DFT results

intermediate in the aqueous cleavage of the Si-Br bond of Si(SiH3)3-Br (a cluster model of silicon after a halogen's etch) by F⁻, 6 further explicit waters, etchant at 1 mol/L, associative path; at this point: adduct by ωB97M-V/SMD//B3LYP-D4 -> Wiberg bond order between the central Si and the leaving Br 0.26, IAO charge on the central Si atom 0.43 e, leaving-bromine IAO charge -0.69 e, Wiberg bond order (WBO) of the new silicon–fluorine bond 0.45